{"formula": "AcNpO4", "sg": "C2/m", "xc": "r²SCAN", "largest atomic magnetic moment [Bohr magnetons]": 1.83}
{"formula": "CaRh2Sb", "sg": "Fm-3m", "xc": "r²SCAN", "largest atomic magnetic moment [Bohr magnetons]": 0.46, "magnetisation μ0M [T]": 0.15, "magnitude of the spin polarization at the Fermi level [%]": 41, "lowest energy among non-FM spin configurations, referenced to FM [meV per magnetic atom]": 21}
{"formula": "ZrTiSi", "sg": "I4/mmm", "xc": "r2SCAN+rVV10", "largest atomic magnetic moment [Bohr magnetons]": 0.67, "magnetisation μ0M [T]": 0.00, "magnitude of the spin polarization at the Fermi level [%]": 0.0, "lowest energy among non-FM spin configurations, referenced to FM [meV per magnetic atom]": -9.1}
{"formula": "GdCoP2", "sg": "P4/nmm", "xc": "r²SCAN", "remark": "the magnetic order is undecided", "largest atomic magnetic moment [Bohr magnetons]": 6.99, "magnetisation μ0M [T]": 1.33, "magnitude of the spin polarization at the Fermi level [%]": 20, "lowest energy among non-FM spin configurations, referenced to FM [meV per magnetic atom]": 0.0}